Simulation summary

Formula; Space group; System; lab value; Functional; Result
Al3GaTi4; Pmmm, #47; biaxially strained by +1% in the (010) plane; -; MACE-MPA-0 (machine-learned potential); "energy relative to the unstrained cell 2.428 meV/atom; mean in-plane stress, positive in tension 2.421 GPa"
HfZrPb2O6; I4mm, #107; -; -; GGA-PBEsol; calculated smallest direct gap 2.572 eV
Mg2TiGeO6; R3; at 10 GPa; -; GGA-PBEsol; hole mass (harmonic mean over directions) 1.525 m_e
La2ZnSnO6; R-3; -; -; MACE-MPA-0 (machine-learned potential); formation energy -2.65 eV per atom
YScGaN3; Cmmm; -; -; PET-OMat-S (machine-learned potential); lowest optical phonon at the zone centre (negative if imaginary) -200.0 cm⁻¹
Ti2ZrBa3O9; P4/mmm, #123; +3% equibiaxial strain in (100), other strain components zero; -; GGA-PBEsol; electron effective mass 0.67 electron masses
Co3Ta3Ge2Si; P-6, #174; -; -; GGA-PBEsol; density of states within about 0.2 eV of the Fermi level 0.755 states/eV per atom
Ga2TeS; R-3m, #166; -; -; LDA; "elastic constant C13 51.58 GPa; elastic constant C33 89.16 GPa; elastic constant C44 26.96 GPa; Poisson's ratio (Hill average) 0.336; longitudinal speed of sound in a polycrystal 4.098 km/s; transverse speed of sound in a polycrystal 2.036 km/s"
FeAs2CrP6; C2/c, #15; -; -; GGA-PBE; largest spin moment on one atom 1.700 μB
SrSe (strontium selenide); Fm-3m, #225; at the lattice parameters of CaSe; unstrained SrSe (phase not stated): band gap 3.81 eV (2 K, indirect, X-Γ); GGA-PBEsol; calculated band gap 1.55 eV
NiYB2C2; I4/mmm, #139; -; -; GGA-PBE; volume 9.6 Å³ per atom
Ti2CN; R-3m, #166; biaxially strained by +3% in the (0001) plane; -; RPBE; "density of states within about 0.2 eV of the Fermi level 0.330 states/eV per atom; mean Fermi velocity 5.819 10⁵ m/s"